r²SCAN+rVV10 gives Ca₄SnTe₅(101̄7) surface in R3̄m, no. 166 a surface energy γ of 0.5 J/m^2. r²SCAN predicts that C₃Mo₂Ti in R3̄m, no. 166 has a modulus of rigidity of 203 GPa and a tensile modulus of 505 GPa. vdW-DF3-opt2 gives ruthenium diboride in R3̄m, no. 166 a total magnetic moment per atom of 0.0 μB/atom. r²SCAN gives H₁₆N₄NbO₁₅W₄ in P4̄, no. 81 a total magnetic moment per atom of 0.0 μB/atom.